{"formula": "isolated neutral Co–Pt atom pair", "case": "lowest electronic state found, unrestricted calculation", "xc": "scalar-relativistic PBE0", "remark": "unlike r2SCAN's", "number of excess majority-spin electrons at a distance of 0.6 Å": 3}
{"formula": "isolated neutral Mg–Pb atom pair", "case": "lowest electronic state found, unrestricted calculation", "xc": "scalar-relativistic r²SCAN", "number of excess majority-spin electrons at a distance of 0.6 Å": 0.00, "number of excess majority-spin electrons at a distance of 0.7 Å": 0.00, "number of excess majority-spin electrons at a distance of 1 Å": 2, "number of excess majority-spin electrons at a distance of 1.1 Å": 2, "number of excess majority-spin electrons at a distance of 1.2 Å": 2, "number of excess majority-spin electrons at a distance of 1.3 Å": 2}
{"formula": "isolated neutral Na–Rb atom pair", "case": "lowest electronic state found, unrestricted calculation", "xc": "scalar-relativistic CCSD(T)", "remark": "unlike r2SCAN's", "number of excess majority-spin electrons at a distance of 0.3 Å": 2, "number of excess majority-spin electrons at a distance of 0.35 Å": 2, "number of excess majority-spin electrons at a distance of 0.4 Å": 2, "number of excess majority-spin electrons at a distance of 0.45 Å": 2, "number of excess majority-spin electrons at a distance of 0.5 Å": 2, "number of excess majority-spin electrons at a distance of 0.6 Å": 2}
{"formula": "isolated neutral S–W atom pair", "case": "lowest electronic state found, unrestricted calculation", "xc": "scalar-relativistic MP2", "remark": "unlike r2SCAN's", "number of excess majority-spin electrons at a distance of 0.7 Å": 0.00, "number of excess majority-spin electrons at a distance of 1.3 Å": 2, "number of excess majority-spin electrons at a distance of 1.4 Å": 2, "number of excess majority-spin electrons at a distance of 1.5 Å": 2, "number of excess majority-spin electrons at a distance of 1.6 Å": 2}